Compound, Space group, Case, Method, Remark, Result
hexagonal TaNb2AlB8, P6/mmm, "Ti replacing Ta, 1 in 4", DFT-LDA, -, density of states N(E) averaged over approximately EF ± 0.4 eV 0.250 states/eV per atom
Ti4FeZn, P4/mmm, -, optB86b-vdW, -, density of states N(E) averaged over approximately EF ± 0.2 eV 0.684 states/eV per atom
α-TiCu4, -, "Mo replacing Ti, 1 in 6", HSE06 hybrid DFT, -, density of states N(E) averaged over approximately EF ± 0.4 eV 0.419 states/eV per atom
Pt2CuZn, I4/mmm, "(100) surface, 4.0 Å film", DFT (PBEsol), -, density of states N(E) averaged over approximately EF ± 0.2 eV 0.644 states/eV per atom
tetragonal Ag2Sn(100) slab, I4/mmm, 3.6 Å film, r2SCAN+SOC, doubtful, density of states N(E) averaged over approximately EF ± 0.2 eV 0.587 states/eV per atom
monoclinic SnPb5S3Se3, Cm, -, DFT (PBEsol), doubtful: the gap is so narrow that the bands may be inverted, hole effective mass mh* harmonically averaged over directions 0.127 m₀
tetragonal MgPd4In3, I4/mmm, "neutral antisite Pd on the Mg sublattice, 32-atom cell", DFT (PBEsol), -, density of states N(E) averaged over approximately EF ± 0.4 eV 0.366 states/eV per atom
B1 GaN, -, "Co replacing Ga, 25% Co", r2SCAN meta-GGA, "doubtful: the moment doesn't fit the electron count, so bands are partly filled on this k-mesh", calculated E_gap (HOMO-LUMO) 0.000 eV
tetragonal LaNiSiN(100) slab, P4/nmm, 9.5 Å film, BEEF-vdW, -, workfunction 3.37 eV
Co2NiCu2, I4mm, "(110) surface, 6.9 Å film", vdW-DF-cx, -, calculated electronic band gap 0.00 eV
CsRhSe2, R3m, -, HSE06 hybrid DFT, -, calculated electronic band gap 1.86 eV
tetragonal NaAlSe2, I-42d, "P replacing Se, 1 in 16", DFT (PBEsol), -, net spin magnetic moment per cell 1 μ_B; max. atomic spin moment ms 0.412 μ_B
NP-LaPdSn, -, "Zr replacing La, 1 in 8", HSE06 hybrid DFT, -, substitution energy E_sub 1.13 eV
triclinic Cu3Nb2O8(001) slab, P-1, 17.3 Å film, HSE06 hybrid DFT, not the ground state, E_surf 0.84 J/m²
Rb2SrZn2Se2S2, Cm, -, MACE-MPA-0 (machine-learned potential), -, bulk modulus 24 GPa
rhombohedral BaPdCuGa(11-20) slab, R3m, 8.7 Å film, DFT (PBEsol), -, density of states N(E) averaged over approximately EF ± 0.2 eV 0.646 states/eV per atom
orthorhombic HgZn2SSe2, Imm2, "P replacing Se (next to 2 Hg and 2 Zn), 1 in 10", vdW-DF3-opt2, doubtful: it includes the strain energy of another functional's geometry, substitution energy E_sub 1.37 eV
tetragonal TiTaMo2, P4/mmm, "neutral Ta vacancy, 32-atom cell", HSE06 hybrid DFT, -, density of states N(E) averaged over approximately EF ± 0.4 eV 0.791 states/eV per atom
Y2Hf3Zn2, R3m, "Cd substituting for Zn (next to 4 Hf, 4 Y and 3 Zn), 1 in 8", TM, -, density of states N(E) averaged over approximately EF ± 0.4 eV 0.719 states/eV per atom
triclinic SrAu2SiTe3Se, P1, -, SG4, -, conduction-band effective mass 0.48 m₀
SnGe11, R3, "neutral Sn vacancy, 48-atom cell", r2SCAN meta-GGA, -, density of states N(E) averaged over approximately EF ± 0.4 eV 0.158 states/eV per atom
orthorhombic NiAsS, Pca21, -, DFT (PBEsol), -, density of states N(E) averaged over approximately EF ± 0.4 eV 0.534 states/eV per atom; GH 66.56 GPa; Young's modulus (Voigt–Reuss–Hill average) 170.7 GPa; isotropic Poisson ratio (VRH) 0.283; polycrystalline P-wave velocity 5.935 km s⁻¹; aggregate shear-wave velocity VS 3.267 km s⁻¹
orthorhombic Zr4SiC2, Cmcm, "Cl replacing C, 1 in 8", r2SCAN meta-GGA, -, substitution energy E_sub 0.16 eV
tetragonal AuO(110) slab, I41/a, 12.0 Å film, WC, -, workfunction 6.22 eV
tetragonal Zn4O3S(100) slab, I-42m, 9.6 Å film, r2SCAN meta-GGA, -, VBM depth below vacuum 4.86 eV
tetragonal Zn2SiO4, I-42d, "Te replacing Si, 1 in 4", HSE06 hybrid DFT, doubtful: it includes the strain energy of another functional's geometry, substitution energy E_sub 7.51 eV
cubic NaInGe, F-43m, "Hg replacing Na, 1 in 8", r2SCAN-L, doubtful: it includes the strain energy of another functional's geometry, substitution energy E_sub 1.59 eV
orthorhombic Y3CuO(100) slab, Cmcm, 3.6 Å film, MACE-MPA-0 (machine-learned potential), -, E_surf 0.77 J/m²
MnCrF5, C2/c, -, HLE17, -, max. atomic spin moment ms 4.692 μ_B
trigonal LiSrZnF6, P312, "neutral F vacancy, 27-atom cell", HSE06 hybrid DFT, -, density of states N(E) averaged over approximately EF ± 0.4 eV 0.473 states/eV per atom
Y2FeNiGe4, Amm2, "(010) surface, 6.1 Å film", r2SCAN meta-GGA, -, calculated electronic band gap 0.00 eV
cubic IrCuAl2, Fm-3m, "neutral antisite Ir on the Cu sublattice, 32-atom cell", r2SCAN+rVV10+SOC, -, density of states N(E) averaged over approximately EF ± 0.4 eV 0.314 states/eV per atom